First-principles data

r2SCAN+rVV10 gives CdPdCl4 (#14) an electron mass (along [10−1]) of 1.2 m_e, an electron mass (at 21° from the normal to the bc plane) of 1.4 m_e and an electron mass (along b) of 4.9 m_e.
r2SCAN+U predicts that Tutton salt K2Co(SeO4)2·6H2O has an electron mass (along a) of 0.61 m_e, an electron mass (normal to the ab plane) of 0.64 m_e and an electron mass (along b) of 0.66 m_e.
r2SCAN+U predicts that ScGeMoO6 (#102) has an electron mass (in the ab plane) of 4.7 m_e and an electron mass (along c) of 11 m_e.
r2SCAN meta-GGA gives Li2PbGeSe4 (#121) an electron mass (in the ab plane) of 0.44 m_e and an electron mass (along c) of 0.39 m_e.
r2SCAN+rVV10 gives HgInPSe (#160) an electron mass (in the ab plane) of 0.039 m_e and an electron mass (along c) of 0.048 m_e.
r2SCAN+rVV10 gives C15H14FNO4 (#7) an electron mass (at 3° from c) of 5.0 m_e, an electron mass (along b) of 16 m_e and an electron mass (at 3° from the normal to the bc plane) of 36 m_e.
r2SCAN+U+rVV10 predicts that Cs2AgCrCl6 (P-3m1) has an electron mass (in the ab plane) of 3.0 m_e.
r2SCAN+rVV10 gives H6Si2O (#19) an electron mass (along c) of 0.77 m_e, an electron mass (along b) of 0.79 m_e and an electron mass (along a) of 1.2 m_e.
r2SCAN meta-GGA gives RbNa2CrH6 (#58) an electron mass (along b) of 0.49 m_e, an electron mass (along a) of 0.76 m_e and an electron mass (along c) of 1.2 m_e.
r2SCAN meta-GGA gives Ba8Ni6N7 (C2/c) an electron mass (at 8° from c) of 2.3 m_e, an electron mass (along b) of 4.0 m_e and an electron mass (at 8° from the normal to the bc plane) of 9.7 m_e.
r2SCAN meta-GGA gives TbZn2PN4 (#121) an electron mass (in the ab plane) of 0.31 m_e and an electron mass (along c) of 0.36 m_e.
r2SCAN meta-GGA gives TlGaSiO4 (P63) an electron mass (in the ab plane) of 0.81 m_e and an electron mass (along c) of 0.79 m_e.
r2SCAN+U predicts that Ca6Co3RhO12 (#2) has an electron mass (at 12° from [111]) of 2.5 m_e, an electron mass (at 16° from [10−1]) of 6.9 m_e and an electron mass (at 19° from [01−1]) of 11 m_e.
r2SCAN meta-GGA predicts that Ag4TeO5 (#87) has an electron mass (in the ab plane) of 0.71 m_e and an electron mass (along c) of 0.23 m_e.
r2SCAN meta-GGA predicts that BaDy2O4 (#62) has an electron mass (along b) of 0.38 m_e, an electron mass (along c) of 0.87 m_e and an electron mass (along a) of 1.1 m_e.
r2SCAN meta-GGA gives Li2CaGeO4 (#121) an electron mass (in the ab plane) of 0.54 m_e and an electron mass (along c) of 0.42 m_e.
r2SCAN meta-GGA predicts that KYb(CO3)2 (C2/c) has an electron mass (along b) of 16 m_e and an electron mass (at 9° from a) of 21 m_e.
r2SCAN meta-GGA gives Ba2LaCu2TaO8 (#123) an electron mass (in the ab plane) of 0.68 m_e and an electron mass (along c) of 12 m_e.
r2SCAN+rVV10 predicts that HgCdSe2 (#31) has an electron mass (along a) of 0.027 m_e, an electron mass (along b) of 0.030 m_e and an electron mass (along c) of 0.030 m_e.
r2SCAN+U gives double perovskite Mn2FeReO6 an electron mass (at 5° from a) of 1.8 m_e, an electron mass (along b) of 3.1 m_e and an electron mass (at 5° from the normal to the ab plane) of 3.4 m_e.
r2SCAN+rVV10 gives CaAgScTe3 (#12) an electron mass (along c) of 0.35 m_e, an electron mass (along b) of 0.36 m_e and an electron mass (normal to the bc plane) of 1.2 m_e.
r2SCAN+U predicts that MnVCl4 (#74) has an electron mass (along b) of 0.90 m_e and an electron mass (along a) of 7.3 m_e.
r2SCAN meta-GGA predicts that Ca2LaNbO6 (#146) has an electron mass (in the ab plane) of 5.4 m_e and an electron mass (along c) of 3.8 m_e.
r2SCAN meta-GGA gives alpha-CaZn2(PO4)2 an electron mass (at 33° from a) of 0.49 m_e, an electron mass (at 38° from b) of 0.54 m_e and an electron mass (at 13° from the normal to the ab plane) of 0.59 m_e.